| compound | space group | system | theory | remark | principal component of A(¹⁷O) with the smallest absolute value [MHz] | ¹⁷O A-tensor eigenvalue of intermediate magnitude [MHz] | principal component of A(¹⁷O) with the largest absolute value [MHz] | core-polarisation term of the isotropic ¹⁷O HFCC [MHz] |
|---|---|---|---|---|---|---|---|---|
| monoclinic HfO2 | P21/c | Mg on Hf's site next to Ta on Hf's site, charge 0, spin 1/2, about C1 symmetry, nucleus: O with 3 Hf at 2.03 to 2.15 Å, 2.81 Å from the atom with the most spin | DFT-HSE06 | this charge is never the stable one | 0.05 | -0.29 | -19.9 | 5.42 |
| monoclinic ZrO2 | P21/c | F on O's site next to Ge on Zr's site, charge 0, spin 1/2, on the O site with 3 Zr at a mean 2.09 Å, about C1 symmetry, nucleus: O with 1 Ge at 1.92 Å and 2 Zr at 2.09 to 2.11 Å, 1.92 Å from the atom with the most spin | DFT-HSE06 | this charge is never the stable one | -24.0 | -24.1 | -63.2 | 10.5 |
| alpha-aluminum(III) oxide | - | platinum at the aluminum position, charge 0, spin 1/2, about C1 symmetry, nucleus: O with 3 Al at 1.80 to 1.92 Å and 1 Pt at 2.14 Å, 2.14 Å from the atom with the most spin | DFT-HSE06 | - | -76.2 | -76.3 | -150 | 19.1 |